First-principles data

| crystal | method | remark | thermochemical reaction threshold ΔE(0 K) [eV] |
|---|---|---|---|
| gas-phase dissociative ionization e⁻ + GaH2(OEt) → GaH(OEt) + H⁺ + 2 e⁻ | B2GP-PLYP-D3(BJ)//ωB97X-D3(BJ) | not checked against measurements | 16.88 |